Task: estimate the HSE result for Bi incorporated on the W sublattice (Bi$_\text{W}$) in hP12-B$_2$W (P6$_3$/mmc) (1 of 16 replaced).
Answer: energy of substitution 7.87 eV

Q: What does r²SCAN give for Zr incorporated on the Sc sublattice (Zr$_\text{Sc}$) (site 2 of 2) in CdO$_6$Sc$_2$Sn (R3) (1 of 8 replaced) (remark: doubtful)?
A: The energy of substitution is 1.44 eV.

Q: What does OFR2 give for Ga incorporated on the Cu sublattice (Ga$_\text{Cu}$) in chalcopyrite AlCuTe$_2$ (1 of 10 replaced) (remark: doubtful: it includes the strain energy of another functional's geometry)?
A: The energy of substitution is 1.44 eV.

Task: estimate the r²SCAN result for B substituting for Zn (site 2 of 2) in Zn3Ta2O8 (C2/c) (1 in 6).
Answer: energy of substitution 1.17 eV

Q: What does rVV10 give for Bi incorporated on the Pt sublattice (Bi$_\text{Pt}$) (site 1 of 2) in Pt$_3$S$_8$Ti (P$\bar{3}$m1) (1 of 12 replaced)?
A: The energy of substitution is 1.50 eV.

Q: What does HSE give for Si incorporated on the Ga sublattice (Si$_\text{Ga}$) (site 3 of 3) in Al$_2$As$_7$Ga$_5$ (Imm2) (1 of 10 replaced) (remark: doubtful: it includes the strain energy of another functional's geometry)?
A: The energy of substitution is 1.89 eV.

Q: What does r²SCAN give for Te incorporated on the Br sublattice (Te$_\text{Br}$) in Br$_2$CsTl (R$\bar{3}$m) (1 of 14 replaced)?
A: The energy of substitution is 2.90 eV.

Task: estimate the GGA-PBEsol result for Zr substituting for Al in AlB2 (P6/mmm) (1 in 18) (remark: doubtful).
Answer: energy of substitution -1.86 eV